Calculated properties

PBEsol predicts that an InGa4P3As2(11-20) slab (R3m, No. 160) (6.0 Å thin film) has an ionization energy of 5.21 eV.